We ran DFT-PBEsol on monoclinic Na₂Pt₂P₂SO₇ (space group Cm) (remark: doubtful: the cell and its end members may not have kept one structure) and found that its ΔE_mix vs. I4/mcm NaPtPS₄ and I4/mcm NaPtPO₄ is 10.61 meV atom⁻¹.